OH-terminated amorphous InGaZnO₄ (6.9 OH/nm²), reaction O-TaCl4* + H2O → O-TaCl3(OH)* + HCl (co-reactant's ligand exchange; following O-H* + TaCl5 → O-TaCl4* + HCl; the grafted Ta is bonded to one O and one OH of the surface), 1.16 nm² surface cell / RPBE//r2SCAN+rVV10 (remark: r2SCAN+rVV10 missed its lab check on barriers; a higher saddle may lie on the way; one patch of a glass that a learned potential made; other bonds change too) / activation barrier (from the adsorbed state) 0.45 eV / overall barrier (largest rise from any state to a later one, desorption included) 0.54 eV
amorphous Si3N4 with 4.3 NH2 and 4.3 NH per nm², reaction N-H* + Ru(PhEt)(Et-chd) → N-Ru(PhEt)(Et-chd·H)* (Ru(PhEt)(Et-chd) = (1-ethyl-1,4-cyclohexadiene)(ethylbenzene)ruthenium), 1.16 nm² cell / ωB97M-V//r2SCAN+rVV10 (remark: r2SCAN+rVV10 missed its lab check on barriers; a lower path may exist; crowded by its periodic images; its edge-sharing tetrahedra may be unusually reactive; one patch of a glass that a learned potential made; the slab has a lower form) / activation barrier (from the adsorbed state) 2.27 eV
a-SiO₂ with a surface OH coverage of 4.1 per nm², reaction WCl5 → WCl4* + Cl*, 1.45 nm² supercell / optB88-vdW//r2SCAN+rVV10 (remark: r2SCAN+rVV10 missed its lab check on barriers; one patch of a glass that a learned potential made; the slab has a lower form) / activation barrier (from the adsorbed state) 2.86 eV / transition-state energy (relative to the separated reactants) 1.72 eV
Si(110) surface with Cl termination, reaction GeH2(g) + Cl* → GeH2Cl* (insertion in a surface bond) at a surface Si atom, 1.25 nm² surface cell / r2SCAN+rVV10 (remark: not checked against measurements; includes the strain of a crowded layer) / activation barrier (from the adsorbed state) 0.51 eV / transition-state energy (relative to the separated reactants) 0.05 eV / reverse barrier 0.33 eV / overall barrier (largest rise from any state to a later one) 0.51 eV
Ge(100)-(2×1), with one H on each dimer atom, reaction Ge-H* + SiH4 → Ge-SiH3* + H2, 1.28 nm² cell / rev-vdW-DF2//r2SCAN+rVV10 (remark: r2SCAN+rVV10 missed its lab check on barriers; other bonds change too) / activation barrier (from the adsorbed state) 1.55 eV / transition-state energy (relative to the separated reactants) 1.35 eV
H-passivated Si(001)-2×1, except at the reaction site, with a single subsurface P atom just below that site, reaction Cl* + H* → HCl(g) (recombinative desorption) at neighbouring atoms of two dimers in one row (Si-Cl and Si-H), 2.36 nm² surface cell / r2SCAN+rVV10 (remark: this method missed its lab check on barriers) / activation barrier 2.04 eV / reverse barrier (from the adsorbed products) 0.03 eV / overall barrier (largest rise from any state to a later one, desorption included) 2.18 eV
clean Mo(110) surface, reaction Mo(PhEt)2 → Mo(PhEt)* + PhEt* (Mo(PhEt)2 = bis(ethylbenzene)molybdenum) at a full inhibitor layer of butanethiol (bound by BuSH → C4H9S* + ½ H2; 5.9 per nm²), less one molecule per cell,, 1.54 nm² supercell / optB88-vdW//r2SCAN+rVV10 (remark: not checked against measurements; from a constrained structure, not a true saddle; the inhibitors move aside, over an unknown barrier) / activation barrier (from the adsorbed state) 8.88 eV
bare TiN(100), reaction SiMe3Cl → SiC3H9* + Cl* (SiMe3Cl = chlorotrimethylsilane), 1.16 nm² cell / rev-vdW-DF2//r2SCAN+rVV10 (remark: r2SCAN+rVV10 missed its lab check on barriers; its electronic state is in doubt) / activation barrier (from the adsorbed state) 1.02 eV / transition-state energy (relative to the separated reactants) 0.45 eV
AlN(0001) with three NH₂ and one NH₃ per four surface Al atoms, reaction N-H* + Ru(C6H6)(chd) → N-Ru(C6H6)(chd·H)* (Ru(C6H6)(chd) = (benzene)(1,3-cyclohexadiene)ruthenium), 1.00 nm² supercell / HSE06-D3(BJ)//r2SCAN+rVV10 (remark: r2SCAN+rVV10 missed its lab check on barriers; a lower path may exist; the polar slab has an unscreened field) / activation barrier (from the adsorbed state) 2.47 eV / transition-state energy (relative to the separated reactants) 1.80 eV
otherwise H-passivated Si(110) surface, reaction GeCl2(g) → GeCl2* (addition to dangling bonds; the Ge atom bridges the two sites) at two bonded surface atoms (bare Ge and bare Ge), 1.25 nm² surface cell / RPBE//r2SCAN+rVV10 (remark: r2SCAN+rVV10 missed its lab check on barriers; a barrierless path may exist) / activation barrier (from the adsorbed state) 0.16 eV / transition-state energy (relative to the separated reactants) -0.02 eV / reverse barrier 0.05 eV
W(110)-(2×1)-O (0.5 ML, threefold hollow sites), reaction HfCp(NMe2)3 → C11H22HfN3* + H* (by C-H scission, on the surface's metal atoms; HfCp(NMe2)3 = (cyclopentadienyl)tris(dimethylamido)hafnium), 1.13 nm² supercell / r2SCAN+rVV10 (remark: this method missed its lab check on barriers; crowded by its periodic images) / activation barrier (from the adsorbed state) 0.91 eV / transition-state energy (relative to the separated reactants) -1.13 eV
bare Ru(0001), reaction triazole → C2H2N3* + H* (by N-H scission; triazole = 1,2,4-triazole), 1.01 nm² cell / RPBE//r2SCAN+rVV10 (remark: r2SCAN+rVV10 missed its lab check on barriers) / activation barrier (from the adsorbed state) 0.06 eV / transition-state energy (relative to the separated reactants) 0.23 eV
4H-SiC(0001) covered with H, reaction CH3(g) + H* → CH4(g) (abstraction by a radical) at a surface Si atom, 0.98 nm² surface cell / ωB97M-V//r2SCAN+rVV10 with a CCSD(T) cluster correction (remark: r2SCAN+rVV10 missed its lab check on barriers) / activation barrier (from the adsorbed state) 0.30 eV / transition-state energy (relative to the separated reactants) 0.20 eV / reverse barrier (from the adsorbed products) 1.02 eV / overall barrier (largest rise from any state to a later one, desorption included) 0.30 eV
a-Al₂O₃ with a surface OH coverage of 7.2 per nm², reaction Hf(NO3)4 → Hf(NO3)3* + NO3*, 1.11 nm² supercell / optB88-vdW//r2SCAN+rVV10 (remark: r2SCAN+rVV10 missed its lab check on barriers; a lower path may exist; includes a surface proton's move; one patch of a glass that a learned potential made; other bonds change too; the slab has a lower form) / activation barrier (from the adsorbed state) 1.78 eV
Cu2O(100) with 5.6 bridging OH per nm² (a model of copper's native oxide), carrying the product of O-H* + Ru(PhEt)(Et-chd) → O-Ru(PhEt)(Et-chd·H)*, reaction Ru(PhEt)(Et-chd·H)* + H2 → Ru(Et-chd·H)(H2)* + PhEt, 1.43 nm² supercell / HSE06-D3(BJ)//r2SCAN+rVV10 (remark: not checked against measurements; a lower path may exist; from a constrained structure, not a true saddle) / activation barrier (from the adsorbed state) 0.89 eV / transition-state energy (relative to the separated reactants) 0.76 eV
clean Si(001)-(2×1) with a top layer of Ge, reaction C (second layer) + Ge (top layer) → C (top layer) + Ge (second layer) (direct exchange between the top two layers; the two bonded atoms swap places directly, with no adatom or vacancy to help), 2.36 nm² surface cell / rev-vdW-DF2//r2SCAN+rVV10 (remark: not checked against measurements) / activation barrier 2.17 eV / reverse barrier 1.86 eV
otherwise hydrogen-terminated Si(001) 2x1 surface, reaction Cl* + H* → HCl(g) (recombinative desorption) at neighbouring atoms of two dimers in one row (Si-Cl and Sn-H), 2.36 nm² surface cell / rev-vdW-DF2//r2SCAN+rVV10 (remark: r2SCAN+rVV10 missed its lab check on barriers; the saddle may be that of another motion) / activation barrier 1.93 eV / reverse barrier (from the adsorbed products) 0.03 eV / overall barrier (largest rise from any state to a later one, desorption included) 2.21 eV
a-TiO₂ with a surface OH coverage of 4.1 per nm², reaction O-H* + SiMe2(NMe2)2 → O-SiMe2(NMe2)* + HNMe2 (SiMe2(NMe2)2 = bis(dimethylamino)dimethylsilane), 1.46 nm² supercell / r2SCAN+rVV10 (remark: this method missed its lab check on barriers; one patch of a glass that a learned potential made; the saddle may be that of another motion) / activation barrier (from the adsorbed state) 0.35 eV / transition-state energy (relative to the separated reactants) -1.03 eV
borophosphosilicate glass with three B and two P to 14 Si (modelled as Si28B6P4O75), reaction P=O + NH3 → P(NH2)-OH of one molecule with one P=O bond, at one 1.46 Å bond picked for a low product, with the attacked P bonded to 4 O, and the double bond's O to 1 P / PBE0-D3(BJ) on r2SCAN+rVV10 geometries (remark: barely checked against measurements; the glass is a bond-switching model; other bonds change too; probably about 0.2 eV too low, to judge by coupled cluster on molecules; includes the molecule's move from another atom, where it may react more easily) / activation barrier (from the molecule's lowest state beside the bond) 3.49 eV
clean Cu(111) surface, reaction HfI4 → HfI3* + I*, 0.88 nm² supercell / RPBE//r2SCAN+rVV10 (remark: r2SCAN+rVV10 missed its lab check on barriers) / activation barrier (from the adsorbed state) 0.07 eV / transition-state energy (relative to the separated reactants) 0.12 eV